- amorphous phase of In-Ga-Zn-O with 1:1:4 cation stoichiometry, Zn atom (neighbours O at 1.95, 1.97, 2.04 and 2.05 Å; nearest metal Zn at 2.84 Å; 6.15 Å from the defect) at an O vacancy holding one H (charge 0; as H on metal; the missing O was bonded to 1 In and 2 Zn; nearest metals Zn at 1.8 Å, Zn at 1.9 Å, In at 2.5 Å, Zn at 2.8 Å and In at 3.0 Å): LAK on r²SCAN geometries (remark: not checked against measurements; a learned potential made the glass; the isotropic part lacks core polarization; this form is never the stable one in HSE06) a_iso(⁶⁷Zn) 7.3 MHz, principal value of A(⁶⁷Zn) with the smallest magnitude 6.6 MHz, ⁶⁷Zn hyperfine principal value (intermediate in magnitude) 6.7 MHz, largest-magnitude principal component of the zinc-67 hyperfine interaction 8.5 MHz
- a-Ga-Zn-O (cation ratio Ga:Zn = 1:1), Zn atom (neighbours O at 1.94, 2.02, 2.18 and 2.22 Å; nearest metal Zn at 2.78 Å; 3.61 Å from the defect) at an O vacancy holding one H (charge 0; as H on metal; the missing O was bonded to 1 Ga and 3 Zn; nearest metals Zn at 1.7 Å, Zn at 2.0 Å, Ga at 2.2 Å, Zn at 2.7 Å and Zn at 3.0 Å): HSE06 on r²SCAN geometries (remark: not checked against measurements; a learned potential made the glass; it may ionize in a larger cell; the isotropic part lacks core polarization; this form is never the stable one in HSE06) a_iso(⁶⁷Zn) 326 MHz, principal value of A(⁶⁷Zn) with the smallest magnitude 316 MHz, ⁶⁷Zn hyperfine principal value (intermediate in magnitude) 320 MHz, largest-magnitude principal component of the zinc-67 hyperfine interaction 342 MHz
- amorphous InGaZnO4 of low density (5.53 g/cm³), Zn atom (neighbours O at 1.94 and 2.02 Å; H at 1.58 Å; nearest metal Ga at 2.72 Å; 1.58 Å from the defect) at an O vacancy with one H 2.3 Å away (charge 0; as H on metal; the missing O was bonded to 1 Ga and 2 Zn; the metals nearest to the vacant site are Ga at 1.6 Å, Zn at 2.0 Å, Zn at 2.7 Å, Ga at 3.0 Å and Ga at 3.7 Å): LAK on r²SCAN geometries (remark: not checked against measurements; a learned potential made the glass; the structure isn't a minimum in HSE06; it may ionize in a larger cell; the isotropic part lacks core polarization; this form is never the stable one in HSE06) a_iso(⁶⁷Zn) -28.6 MHz, principal value of A(⁶⁷Zn) with the smallest magnitude -10.4 MHz, ⁶⁷Zn hyperfine principal value (intermediate in magnitude) -34.9 MHz, largest-magnitude principal component of the zinc-67 hyperfine interaction -40.6 MHz
- a-In-Zn-O (cation ratio In:Zn = 2:1), Zn atom (neighbours O at 1.93, 1.95 and 2.05 Å; H at 1.72 Å; nearest metal Zn at 2.81 Å; 1.72 Å from the defect) at an O vacancy with one H 3.3 Å away (charge 0; as H on metal; the missing O was bonded to 1 In and 2 Zn; the metals nearest to the vacant site are In at 2.0 Å, In at 2.0 Å, In at 2.6 Å, In at 2.7 Å and In at 3.8 Å): r²SCAN (remark: not checked against measurements; a learned potential made the glass; it may ionize in a larger cell; the isotropic part lacks core polarization; this form is never the stable one in HSE06) a_iso(⁶⁷Zn) 22.0 MHz, principal value of A(⁶⁷Zn) with the smallest magnitude 18.7 MHz, ⁶⁷Zn hyperfine principal value (intermediate in magnitude) 20.4 MHz, largest-magnitude principal component of the zinc-67 hyperfine interaction 26.8 MHz
- a-Ga-Zn-O (cation ratio Ga:Zn = 2:1), Zn atom (neighbours O at 2.01, 2.02 and 2.26 Å; H at 1.66 Å; nearest metal Ga at 2.85 Å; 1.66 Å from the defect) at an O vacancy holding one H (charge 0; as H on metal; the missing O was bonded to 2 Ga and 2 Zn; nearest metals Zn at 1.9 Å, Ga at 2.0 Å, Zn at 2.4 Å, Ga at 2.4 Å and Zn at 3.4 Å): LAK on r²SCAN geometries (remark: not checked against measurements; a learned potential made the glass; it may ionize in a larger cell; the isotropic part lacks core polarization; this form is never the stable one in HSE06) a_iso(⁶⁷Zn) 24.7 MHz, principal value of A(⁶⁷Zn) with the smallest magnitude 18.3 MHz, ⁶⁷Zn hyperfine principal value (intermediate in magnitude) 20.1 MHz, largest-magnitude principal component of the zinc-67 hyperfine interaction 35.5 MHz